Q: What does r2SCAN give for the (10-10) SnInPd4Ca2 surface (P-3m1) (3.9 Å film)?
A: The surface energy is 1.2 J/m2.

Q: What does r2SCAN give for ZrTi3Ge2 (I4mm)?
A: The unit cell dimension a is 3.751 Å, the cell length c is 14.67 Å, the crystallographic density Dx is 6.116 g/cm^3, the average nearest-neighbor distance ⟨dNN⟩ is 2.698 Å and the shortest interatomic distance is 2.652 Å.

Task: estimate the r2SCAN result for the (100) SnRh8 surface (I4/mmm) (8.1 Å film).
Answer: density of states within about 0.2 eV of the Fermi energy 1.660 states/eV per atom

Task: estimate the r2SCAN result for a Zn atom occupying a Mg lattice site (ZnMg) in Pd5YMg2 (I4/mmm) (1 in 8).
Answer: density of states within about 0.4 eV of the Fermi energy 0.313 states/eV per atom